Q: What does r2SCAN+rVV10 give for MnIn2Se2S2 (R3m)?
A: The Mn 3d partial density of states at the Fermi level per eV per Mn atom is 0.089, the In 5s partial density of states at the Fermi level per eV per In atom is 0.003, the In 5p partial density of states at the Fermi level per eV per In atom is 0.001, the Se 4p partial density of states at the Fermi level per eV per Se atom is 0.002 and the S 3p partial density of states at the Fermi level per eV per S atom is 0.060.

Task: estimate the DFT (r2SCAN) result for ScRh2Sn (I4/mmm).
Answer: ħω_p 4.80 eV, Fermi-surface rms average of v_F 7.00 ×10⁵ m/s, ρ_0λ product 15.2 ×10⁻¹⁶ Ω m², minimum plasma frequency 2.57 eV, maximum Drude plasma frequency 7.48 eV and best-axis ρλ 6.50 ×10⁻¹⁶ Ω m²

Q: What does DFT (r2SCAN) give for CaPdTeO6 (P-31c)?
A: The pressure coefficient of the band gap dE_g/dP is 15.8 meV/GPa, the theoretical change in band gap per unit volumetric strain is -1.61 eV, the theoretical direct band gap deformation potential ∂E_g,dir/∂ln V is -1.65 eV and the bulk modulus B is 102 GPa.

Q: What does hybrid DFT (HSE06) give for CaCuMg14O16 (P4/mmm)?
A: The theoretical band gap is 2.44 eV.